Calculated properties

compound  case  theory  result
hydroxylated monoclinic ZrO2(-111) with 4.5×10¹⁴ cm⁻² bridging OH groups  reaction O-Zr(NEtMe)3* + H2O → O-Zr(NEtMe)2(OH)* + HNEtMe (co-reactant's ligand exchange; following O-H* + Zr(NEtMe)4 → O-Zr(NEtMe)3* + HNEtMe; the grafted Zr is bonded to two O of the surface), 1.33 nm² cell  r2SCAN+rVV10  r(Zr-O), bond formed, in the product geometry 1.96 Å
α-cristobalite SiO2(101) with single silanols (one OH per surface Si) at 4.9 per nm²  reaction O-Zr(NEtMe)3* + H2O → O-Zr(NEtMe)2(OH)* + HNEtMe (co-reactant's ligand exchange; following O-H* + Zr(NEtMe)4 → O-Zr(NEtMe)3* + HNEtMe; the grafted Zr is bonded to one O and one OH of the surface), 1.63 nm² cell  r2SCAN+rVV10  r(Zr-O), bond formed, in the product geometry 2.03 Å; r(H-O), bond formed, in the product geometry 1.00 Å